Ni at the Σ3 (111)[1-10] symmetric tilt grain boundary in bcc Mo, one solute atom per 0.69 nm² by r2SCAN (remark: only its sign was checked against measurements) → change in ideal work of separation per segregant atom, Rice-Wang thermodynamic model, segregant at its most favourable site on either fracture surface (negative if embrittling) 0.36 eV, change in ideal work of separation per area, solute in its most stable free-surface site on either side 0.08 J/m²
interstitial F at the coincidence interface of NiAl(110) with Ta-terminated WC-type TaN(0001), one solute atom per 1.51 nm², matched at 13:20 surface cells, rotated by 16.1°, TaN strained by 1.5% and -0.6% by r2SCAN (remark: this method missed its lab check; an idealized interface, with no sites tried inside the TaN; the host has moments that may be an artifact; the conductor would break within itself first) → Rice-Wang change in work of separation per solute atom, solute on the NiAl fracture surface (negative if embrittling) -2.35 eV, change in ideal work of separation per unit area on solute segregation, solute remaining on the NiAl surface -0.25 J/m²
Ru solute atom at the [11̄0]-axis Σ11 symmetric tilt CSL boundary on the (113) plane of fcc Cu, one solute atom per 0.85 nm² by RPBE (remark: only its sign in r2SCAN was checked against measurements) → change in ideal work of separation per segregant atom, Rice-Wang thermodynamic model, segregant at its most favourable site on either fracture surface (negative if embrittling) -0.03 eV
fcc Ir Σ3(111)[11̄0] symmetrical tilt grain boundary with P solute, one solute atom per 0.77 nm² by RPBE (remark: only its sign in r2SCAN was checked against measurements) → Rice-Wang ΔW_sep per solute, no solute migration to a better surface site after cleavage (< 0 embrittling) -1.51 eV